{"formula": "Tl2SrTe2", "sg": "R-3m", "xc": "derived from HSE06, and from the study of doping limits (r2SCAN+rVV10, against HSE06's band edges)", "Fermi energy range ΔEF between the two doping limits [eV]": 1.34}
{"formula": "AgRuTe4", "sg": "P2/m", "xc": "r2SCAN", "formation energy [eV atom⁻¹]": -0.1}
{"formula": "Zr2Ni3Si", "sg": "P63/mmc", "case": "(10-11) surface, no spin", "xc": "r2SCAN", "surface energy [J/m^2]": 2.2}
{"formula": "Bi4Cu3V2O14", "sg": "P-1", "case": "(001) surface", "xc": "r2SCAN+U", "ionisation energy [eV]": 6.3}
{"formula": "YHf3Ir2", "sg": "Pmc21", "xc": "r2SCAN", "G [GPa]": 41, "elastic modulus [GPa]": 112}
{"formula": "Hf6NiSb2", "sg": "P-62m", "xc": "PBEsol", "formation energy [eV atom⁻¹]": -0.5}
{"formula": "YAg2Zn3", "sg": "P6/mmm", "case": "(11-22) surface", "xc": "r2SCAN", "work function Φ [eV]": 4.0}
{"formula": "V8C7", "sg": "P4332", "xc": "PBEsol", "bulk modulus B0 [GPa]": 271}